DFT results

(0001) face of ruthenium with 25% of its hcp hollows filled by oxygen in a 2×2 superstructure, B atom (in BH2; bonded to 2 H, and to O and 3 Ru of the surface) of reacted BH3 (split into BH2 (on O and Ru) and H (on Ru)), coverage 0.99 per nm² by r2SCAN+rVV10 (remark: other products may be lower) -> minimum bond distance r_min(B–H) 1.38 Å, B-H bond length (max) 1.39 Å, adsorbate–surface B–O bond length 1.32 Å, d_min(B_ads–Ru_surf) 2.24 Å, longest B–Ru(surf) bond length 2.26 Å, vertical distance above the highest heavy atom of the adsorbate-free surface 0.4 Å
pristine (001) facet of C54-type TiSi2, B atom (in B2H6; bonded to 3 H, and to Si and Ti of the surface) of reacted B2H6 (rearranged), coverage 0.64 per nm² by r2SCAN+rVV10 (remark: the thin slab distorts; the surface is metastable, as it has a lower form; other products may be lower) -> minimum bond distance r_min(B–H) 1.20 Å, B-H bond length (max) 1.33 Å, adsorbate–surface B–Si bond length 2.05 Å, adsorbate–surface B–Ti bond length 2.71 Å, vertical distance above the highest heavy atom of the adsorbate-free surface 1.9 Å